Computed values

According to r²SCAN, RbAgHgTe2 (100) (C2/m, #12) (20.6 Å film) has an average nearest-neighbour interatomic distance of 2.953 Å, a slab thickness between the outermost nuclei of 18.31 Å and a minimum interatomic distance of 2.751 Å.
At the PBEsol level, LaZr2Sn (001) (Cmcm, #63) (8.8 Å film) shows an average nearest-neighbour interatomic distance of 3.039 Å, a slab thickness between the outermost nuclei of 6.770 Å and a minimum interatomic distance of 2.954 Å.